Computed values

With r²SCAN+rVV10, we obtain for Ca2BiCl in #166 (gap: HSE06, wavelength: 589, thickness: 500) a theoretical Kane parameter Ep for the transition across the lowest direct bandgap of 1.28 eV.